Calculated properties

| formula | space group | case | functional | remark | result |
|---|---|---|---|---|---|
| ordered Cd0.75Zn0.25Se | P-43m | Al_Zn, 1 in 4 | r²SCAN | - | substitutional energy 0.50 eV |
| YTi2Co2 | I4/mmm | Ni_Co, 1 in 10 | HSE | - | average DOS within approximately ±0.4 eV of the Fermi level 0.607 states/eV per atom |
| Au3In | Pmmn | (001) facet, 20.5 Å film | r²SCAN | - | average DOS within approximately ±0.2 eV of the Fermi level 0.284 states/eV per atom |
| In2GaP3 | R3 | neutral V_P (site 1 of 4), 24-atom cell | HLE17 | - | calculated largest eigenvalue gap in the neighborhood of the Fermi level 0.741 eV; calculated highest occupied to lowest unoccupied eigenvalue gap 0.000 eV |
| Ta3Ru4Cu | Pmmm | neutral V_Ru (next to 6 Ru and 8 Ta), 32-atom cell, from the pure elements | GGA-PBEsol | - | defect formation energy 2.02 eV |
| CsTlBr2 | R-3m | neutral V_Cs, 28-atom cell, from the pure elements | TM | doubtful: it includes the strain energy of another functional's geometry | defect formation energy 4.28 eV |
| La2Au2Al | P4/mbm | (101) facet, 10.8 Å film | optB88-vdW | - | average DOS within approximately ±0.2 eV of the Fermi level 0.741 states/eV per atom |
| VWSi4 | P4/mmm | Ge_Si (next to 5 Si, 1 V and 4 W), 1 in 16 | optB88-vdW | - | average DOS within approximately ±0.4 eV of the Fermi level 0.315 states/eV per atom |